Calculated properties

With r2SCAN meta-GGA, we obtain for the HfTi$_{2}$N$_{3}$(01$\bar{1}$2) surface (P$\bar{3}$m1) a vacuum work function of 2.5 eV.

Calculations on TaMoCN (P3m1) with r2SCAN meta-GGA yield a shear modulus of elasticity of 246 GPa and a Young's modulus E of 601 GPa.

With HSE06 hybrid DFT, we obtain for C22H3 (P-1) a calculated E$_{g}$ of 0.0 eV.

With r2SCAN meta-GGA, we obtain for Be$_{5}$Al$_{3}$B$_{4}$ (P$\bar{4}$3m) a shear modulus of elasticity of 143 GPa and a Young's modulus E of 324 GPa.

Calculations on TiIr$_{3}$O$_{8}$ (Immm) (double counting: following, bands: r2scan, kelvin: 600) with r2SCAN+DMFT at 600 K, paramagnetic, with an assumed rate for phonons (remark: with mostly assumed scattering) yield a DMFT-calculated specific electrical resistance at 600 K of 173 uOhm cm and a thermopower at 600 K from DMFT of 26 uV/K.

With r2SCAN meta-GGA, we obtain for SrTa4O8 (Pmm2) an enthalpy of formation of -2.9 eV atom⁻¹.

Experimentally, Nb2O5 (phase not stated) has a formation enthalpy of -1940 kJ/mol (298 K). With HSE06 hybrid DFT, we obtain for N-Nb2O5 (C2/m) an enthalpy of formation of -2.8 eV atom⁻¹.

Calculations on VO (R$\bar{3}$) with r2SCAN meta-GGA yield a calculated lowest direct bandgap of 0.37 eV.

With r2SCAN meta-GGA, we obtain for NbZn$_{2}$ (P6$_{3}$/mmc) a calculated E$_{g}$ of 0.0 eV.

Calculations on the (111) surface of Mn5Pt7 (Pmmm) with r2SCAN meta-GGA yield a vacuum work function of 4.6 eV.

Calculations on Mg$_{4}$Ti$_{7}$VO$_{16}$ (R$\bar{3}$m) with r2SCAN meta-GGA yield a highest magnetic moment on any atom of 1.93 Bohr magnetons, a magnetization of 0.00 T, an absolute value of the spin polarization at E$_{F}$ of 0.00 % and an energetic preference for ferromagnetism over the lowest-lying alternative ordering of -26 meV per magnetic atom.

Calculations on Sn$_{2}$As$_{5}$ (C2/m) with r2SCAN meta-GGA yield a net magnetic moment μ of 0.0 Bohr magnetons per atom.